[harmonic transition-state theory on r2SCAN+rVV10//rev-vdW-DF2] the reaction AlH(N(CH3)3)* → Al(N(CH3)3)* + H* on Al/Ru-terminated RuAl(110) (remark: the same calculation in rev-vdW-DF2 missed its lab check on barriers; the slab's lower magnetic state isn't used): log10 of the forward rate coefficient in s⁻¹ at 200 °C = 13.0, log10 of the forward rate coefficient in s⁻¹ at 300 °C = 13.1, log10 of the forward rate coefficient in s⁻¹ at 400 °C = 13.1, base-10 logarithm of the per-site reverse rate constant in s⁻¹ at 300 °C and unit coverages = 13.1
[harmonic transition-state theory on rev-vdW-DF2] the reaction MoOI3* → MoI3* + O* on Mo/Si-terminated tetragonal MoSi2(110) (remark: this method missed its lab check on barriers; the barrier may be far too high, as the top wasn't joined to the reactant; no saddle, as the path falls straight to the products): log10 of the forward rate coefficient in s⁻¹ at 200 °C = 3.4, log10 of the forward rate coefficient in s⁻¹ at 300 °C = 5.0, log10 of the forward rate coefficient in s⁻¹ at 400 °C = 6.1, base-10 logarithm of the per-site reverse rate constant in s⁻¹ at 300 °C and unit coverages = 7.4
[harmonic transition-state theory on RPBE//rev-vdW-DF2] reaction AlH(acac)* → Al(acac)* + H* on Al-terminated NiAl(100), acac: acetylacetonate: log10 of the forward rate coefficient in s⁻¹ at 200 °C = 6.7, log10 of the forward rate coefficient in s⁻¹ at 300 °C = 7.9, log10 of the forward rate coefficient in s⁻¹ at 400 °C = 8.8, base-10 logarithm of the per-site reverse rate constant in s⁻¹ at 300 °C and unit coverages = 9.9
[harmonic transition-state theory on r2SCAN+rVV10//rev-vdW-DF2] the reaction SiH3OC(CF3)(CHC(CF3)(O))* → SiH2OC(CF3)(CHC(CF3)(O))* + H* on Rh(100) (remark: the same calculation in rev-vdW-DF2 missed its lab check on barriers; it probably has a faster way to split; the saddle is mainly another motion than the bond's breaking): log10 of the forward rate coefficient in s⁻¹ at 200 °C = 12.3, log10 of the forward rate coefficient in s⁻¹ at 300 °C = 12.4, log10 of the forward rate coefficient in s⁻¹ at 400 °C = 12.5, base-10 logarithm of the per-site reverse rate constant in s⁻¹ at 300 °C and unit coverages = 0.5, log10 of the reactive uptake coefficient per gas-surface collision at T = 300 °C = 0.0
[harmonic transition-state theory on r2SCAN+rVV10//rev-vdW-DF2] surface reaction CH3CH(CH3)OH(ads) → CH3C(CH3)OH(ads) + H(ads) on Mo(110) precovered with 2.3 ethylcyclopentadienyl groups per nm², 1.75 nm² of surface per periodic cell (remark: the same calculation in rev-vdW-DF2 missed its lab check on clean surfaces' barriers; may be too fast, as any rise to the separated fragments isn't counted): log10 of the forward rate coefficient in s⁻¹ at 200 °C = -0.1, log10 of the forward rate coefficient in s⁻¹ at 300 °C = 2.1, log10 of the forward rate coefficient in s⁻¹ at 400 °C = 3.7, log10 of the reactive sticking coefficient at 300 °C, neglecting site blocking by the layer = -9.0
[harmonic transition-state theory on optB88-vdW//rev-vdW-DF2] the reaction CCCH(O)O* → CCCHO* + O* on Ir(100) (remark: the same calculation in rev-vdW-DF2 missed its lab check on barriers): log10 of the forward rate coefficient in s⁻¹ at 200 °C = 12.3, log10 of the forward rate coefficient in s⁻¹ at 300 °C = 12.5, log10 of the forward rate coefficient in s⁻¹ at 400 °C = 12.7, base-10 logarithm of the per-site reverse rate constant in s⁻¹ at 300 °C and unit coverages = 4.7
[harmonic transition-state theory on optB88-vdW//rev-vdW-DF2] reaction SiH3CH3* → CH3* + SiH3* on Ni/Si-terminated NiSi(111) precovered with 6.9 Cl per nm², 1.16 nm² of surface per periodic cell (remark: the same calculation in rev-vdW-DF2 missed its lab check on clean surfaces' barriers; the barrier may be too high, as the path starts above the reactants' lowest state; the saddle has no imaginary mode on a rigid slab; the layer rearranges into a higher form than its reference, and a lower one may exist): log10 of the forward rate coefficient in s⁻¹ at 200 °C = -11.1, log10 of the forward rate coefficient in s⁻¹ at 300 °C = -7.2, log10 of the forward rate coefficient in s⁻¹ at 400 °C = -4.5, log10 of the reactive sticking coefficient at 300 °C, neglecting site blocking by the layer = -20.1
[harmonic transition-state theory on r2SCAN+rVV10//rev-vdW-DF2] SiBr3CH3* dissociating to SiBr3* + CH3* on Si/Ti-terminated C54 TiSi2(131) in the a < b < c axis convention (remark: the same calculation in rev-vdW-DF2 missed its lab check on barriers; only an estimate, as no saddle converged; further bonds break past the saddle): log10 of the forward rate coefficient in s⁻¹ at 200 °C = 3.2, log10 of the forward rate coefficient in s⁻¹ at 300 °C = 4.7, log10 of the forward rate coefficient in s⁻¹ at 400 °C = 5.8, base-10 logarithm of the per-site reverse rate constant in s⁻¹ at 300 °C and unit coverages = -5.0, log10 of the reactive uptake coefficient per gas-surface collision at T = 300 °C = -2.0